Computed values

Task: estimate the HSE06 on r2SCAN geometries result for a Ga atom (neighbours O at 1.78, 1.86 and 1.90 Å; H at 1.60 Å; nearest metal Zn at 3.02 Å; 1.6 Å from the defect) at an O vacancy holding one H (charge +1; as H on metal; the missing O was bonded to 2 In and 2 Ga; nearest metals Ga at 1.9 Å, In at 2.2 Å, Ga at 2.6 Å, In at 2.8 Å and In at 3.5 Å) in InGaZnO₄ quenched into the amorphous state at 270 K ps⁻¹ (remark: such values missed their lab check; a learned potential made the glass).
Answer: quadrupole coupling C_Q of ⁷¹Ga -26.5 MHz and field-gradient asymmetry η 0.53

Task: estimate the HSE06 result for substitutional oxygen on the nitrogen site in CN₄Si₂ (space group Aea2) (on the 8b site with 1 C neighbours at a mean 1.21 Å) (remark: a further charge may be stable; this method missed its lab check).
Answer: highest stable charge 1 e and lowest stable charge -1 e

Task: estimate the B3LYP-D4/C-PCM result for the fifth transition state in the aqueous cleavage of the Si-N bond of SiF3-N(SiH3)2 (a cluster model of silicon nitride) by water (helped by ethylenediamine) (3 further explicit waters, etchant at 1 mol/L, associative path; at this point: Si-N breaks).
Answer: Si-N distance (bond to the leaving group) 2.553 Å and magnitude of the imaginary frequency 86 cm-1

Q: What does ωB97X-D3(BJ) give for the reactant complex of the gas-phase oxidative addition Rh(acac)(CO) + SiH2Cl2 → Rh(SiH2Cl)(acac)Cl(CO) (singlet; acac: acetylacetonate)?
A: The Si-Cl distance (bond that the reaction breaks) is 2.12 Å, the Si-Cl Mayer bond order (bond that the reaction breaks) is 0.92, the Rh-Si distance (bond that the reaction forms) is 3.36 Å, the Rh-Si Mayer bond order (bond that the reaction forms) is 0.00, the Rh-Cl distance (bond that the reaction forms) is 2.35 Å and the Rh-Cl Mayer bond order (bond that the reaction forms) is 0.49.

Q: What does RPBE//rev-vdW-DF2 give for CH3CH2I adsorbed on Ni(111) (remark: the same calculation in rev-vdW-DF2 missed its lab check)?
A: The adsorption energy (negative if bound) is -0.15 eV and the formation energy (against CH4(g), HI(g) and H2(g)) is 1.31 eV.

Q: What does rev-vdW-DF2 with spin-orbit coupling give for a 3-layer stack of MoSi2N4 in AbBcBbA CaAbAaC AcCbCcA stacking (sites lettered from the bottom, anions in capitals) (remark: not checked against measurements)?
A: The computed band gap is 1.55 eV.

Task: estimate the DD-RSH-CAM result for substitutional nickel on the silicon site in ordered Ge₀.₂₅Si₀.₇₅ (space group P4̄m2) (an ordered alloy, on the 1c site with 4 Si neighbours at a mean 2.36 Å) (remark: a further charge may be stable; a charge may not be stable; this method missed its lab check).
Answer: lowest stable charge -2 e

Q: What does r2SCAN+rVV10 give for AlMe2(OiPr) adsorbed on α-cristobalite SiO2(101) with 2.4 OSiMe3 and 2.4 OH per nm² (coverage 0.61 per nm², intact) (remark: distant slab atoms move, so it may depend on the cell's size; one of several forms of this termination)?
A: The net Bader charge on the adsorbate is 0.06 e and the vacuum level shift on adsorption is 0.40 eV.

Q: What does B2GP-PLYP-D3(BJ)//ωB97X-D3(BJ) give for the gas-phase dissociation Ru(allyl)2(CO) → Ru(allyl)2 + CO (remark: not checked against measurements; a ground state's spin is unsure)?
A: The bond dissociation energy at 0 K is 2.09 eV.

Q: What does HISS give for interstitial H near the a-ZrO₂/a-Al₂O₃ interface (0.6 Å into the amorphous Al2O3 from interface 1, bonded to 1 O at charge +1, bonded to 2 Zr at charge -1) (remark: one site in one model; one charge is only metastable; the same calculation in HSE06 missed its lab check)?
A: The transition level above valence band of amorphous ZrO2 (+1/0) is 6.06 eV.

Task: estimate the r2SCAN-D4//ωB97X-D3(BJ) result for gaseous Ta(SH) (name: (sulfanyl)tantalum) (remark: not checked against measurements; a ground state's spin is unsure).
Answer: vertical ionization energy 7.08 eV, adiabatic ionization energy 7.05 eV, vertical electron affinity 0.86 eV and adiabatic electron affinity 0.92 eV

Q: What does RPBE + dilute-defect thermodynamics give for Al₃Y (space group P6₃/mmc) (0.2 at.% excess Y) (remark: the same calculation in r2SCAN missed its lab check on diffusion in compounds; a lower path may exist)?
A: The effective activation energy at 300 °C of diffusion by the Y vacancy, formation plus migration (in the basal plane) is 6.73 eV, the effective activation energy at 300 °C of diffusion by the divacancy, formation plus migration (in the basal plane) is 6.39 eV and the effective activation energy at 300 °C of diffusion by the Y interstitial, formation plus migration (in the basal plane) is 4.51 eV.

Q: What does r2SCAN on HSE06 geometries give for molybdenum at a substitutional site in Si (charge -1, spin 1/2, about D2d symmetry, nucleus: Mo with 4 Si at 2.41 Å, part of the defect and with the most spin) (remark: not checked against measurements)?
A: The quadrupole coupling eQVzz/h of ⁹⁵Mo is -2.41 MHz.

Q: What does harmonic transition-state theory on optB88-vdW//rev-vdW-DF2 give for the reaction SiHOCH3* → SiOCH3* + H* on Si-terminated TaSi2(10-12) (remark: the same calculation in rev-vdW-DF2 missed its lab check on barriers; the surface itself rearranges)?
A: The log10 of the forward rate constant in s⁻¹ (200 °C) is 11.4, the log10 of the forward rate constant in s⁻¹ (300 °C) is 11.7 and the log10 of the forward rate constant in s⁻¹ (400 °C) is 12.0.

Task: estimate the PBE0-D3(BJ)//ωB97X-D3(BJ) result for the gas-phase ion-pair formation e⁻ + BH2(NHtBu) → BH(NHtBu)⁺ + H⁻ + e⁻ (remark: not checked against measurements).
Answer: thermochemical threshold energy at 0 K 10.01 eV

Q: What does r2SCAN-D4/SMD//B3LYP-D4 give for the aqueous-phase reaction of HF₂⁻ with SiH₂F-SiH₃ (Si cluster model) that breaks the Si-Si bond (3 further explicit waters, etchant at 1 mol/L, an alternative to the lowest path found, associative path) (remark: this method missed its lab check; rough, as a constrained structure stands in for a saddle)?
A: The Gibbs energy barrier at 25 °C (largest rise from the reactants or any minimum reached first) is 60.8 kJ/mol.